First-principles data

Compound, Case, Functional, Remark, "log10 of the equilibrium fractional coverage by the intact molecule at 250 °C, ignoring reactions"
methylated amorphous SiO2 with 2.8 Si-CH3/nm² and 1.4 OH/nm² (model of SiOCH), "bis(ethylcyclopentadienyl)ruthenium adsorbed on a full inhibitor layer of (dimethylamino)dimethyl(3,3,3-trifluoropropyl)silane (bound by SiMe2(C2H4CF3)(NMe2) + H* → SiC5H10F3* + C2H7N; 0.7 per nm²), A = 1.45 nm², P = 10 Pa", transition-state theory on ωB97M-V//r²SCAN+rVV10, not checked against measurements; one patch of a glass that a learned potential made; the slab may have a lower form; with estimated vibrations, -7.3